Calculated properties

A substitutional Ni impurity at the Ga site in GaN (charge -1, spin 1, about C1 symmetry, nucleus: Ga with 4 N at 1.90 to 1.96 Å, 3.21 Å from the atom with the most spin) was studied in HSE, where its ⁶⁹Ga quadrupole coupling constant equals -14.3 MHz, its EFG asymmetry parameter η equals 0.19, its Voronoi spin population of the atom equals -0.001 electrons, its s-orbital spin population in the atom's PAW sphere equals -0.001 electrons, its p-orbital spin population in the atom's PAW sphere equals -0.001 electrons and its d-orbital spin population in the atom's PAW sphere equals 0.001 electrons.

Within HSE, the complex formed by a substitutional Si impurity at the Ga site and a Ga vacancy defect in monoclinic Ga2O3 (charge -1, spin 1/2, on the Ga site with 4 O at a mean 1.84 Å and the Ga site with 4 O at a mean 1.84 Å, about Cs symmetry, nucleus: Ga with 6 O at 1.91 to 2.05 Å, 2.05 Å from the atom with the most spin, mean of 2 alike) (remark: this charge is never the stable one) is found to have a ⁶⁹Ga quadrupole coupling constant of 11.1 MHz, an EFG asymmetry parameter η of 0.58, a Voronoi spin population of the atom of -0.005 electrons, a s-orbital spin population in the atom's PAW sphere of -0.005 electrons, a p-orbital spin population in the atom's PAW sphere of -0.005 electrons and a d-orbital spin population in the atom's PAW sphere of 0.003 electrons.

Within r2SCAN on HSE06 geometries, Ga on Zn's site next to interstitial O in InGaZnO4 (P2/m) (Ga and Zn ordered in rows, charge 0, spin 1/2, about C1 symmetry, nucleus: Ga with 5 O at 1.88 to 1.92 Å, part of the defect, 1.88 Å from the atom with the most spin) (remark: this charge is never the stable one) is found to have a ⁶⁹Ga quadrupole coupling constant of 23.7 MHz and a Voronoi spin population of the atom of -0.008 electrons.